{"compound": "hexagonal BN", "system": "C on the B site neighboring a vacant N site, at the measured lattice, charge -1, spin 1/2, about C1 symmetry, nucleus: B with 2 N at 1.41 to 1.45 Å and 1 C at 1.55 Å, 1.55 Å from the atom with the most spin", "method": "HSE06", "remark": "this charge is never the stable one; in a test radical the isotropic part was over 25% off the all-electron value", "isotropic ¹¹B hyperfine coupling a [MHz]": -17.9, "axial ¹¹B hyperfine coupling b (A∥ = a + 2b) [MHz]": 3.39}